## bare zinc-blende ZnS(110), Cl atom (bonded to Si, and to Zn of the surface) of intact adsorbed SiMe3Cl, coverage 0.82 per nm²
r2SCAN ΔSCF on r2SCAN+rVV10 geometries results
remark: not checked against measurements
shift in chlorine 2p3/2 binding energy from that of chlorine bonded to silicon in trimethylchlorosilane (TMCS) vapor: -0.06 eV
initial-state part of the Cl 2p3/2 shift (relative to Cl bonded to Si in gaseous SiMe3Cl): 1.52 eV
final-state (screening) part of the Cl 2p3/2 shift (relative to Cl bonded to Si in gaseous SiMe3Cl): -1.58 eV

## amorphous In-Zn-O with In:Zn = 1:1, In atom (bonded to 5 O; 2.66 Å from the defect) at an O vacancy (charge +2; the missing O was bonded to 4 In; nearest metals In at 1.7 Å, In at 2.5 Å, In at 2.7 Å, In at 2.7 Å and Zn at 3.5 Å)
LAK on r2SCAN geometries results
remark: such values missed their lab check, which had only other elements; a learned potential made the glass; the structure isn't a minimum in HSE06; the sign means little, as η is near 1
quadrupole coupling constant C_Q of ¹¹⁵In: -203 MHz